First-principles data

crystal, symmetry, system, functional, remark, result
ZnTe, #216, "Al-on-Zn substitution, global-minimum configuration found for each charge state", r2SCAN, not checked against measurements, "relaxation volume (charge +1, Fermi level at the valence band top) 7.3 Å³; relaxation volume (charge +1, Fermi level at the conduction band bottom) 23.4 Å³; slope of the formation energy with tensile biaxial strain in the (001) plane (charge +1, Fermi level at the valence band top) -21 meV/%; slope of the formation energy with tensile strain under uniaxial stress along [110] (charge +1, Fermi level at the valence band top) -10 meV/%"
monoclinic ZrO2, P21/c, "F on O's site next to Ga on Zr's site, in its lowest form at each charge", DD-r²SCAN, not checked against measurements, lowest principal value of the elastic dipole (positive if it expands the crystal) (charge 0) -8.0 eV; middle principal value of the elastic dipole (positive if it expands the crystal) (charge 0) -2.8 eV; highest principal value of the elastic dipole (positive if it expands the crystal) (charge 0) 2.0 eV